PET-OMat-S (machine-learned potential) run on Zr2VTe4 (C2/m) finished: volume = 26.1 Å³/atom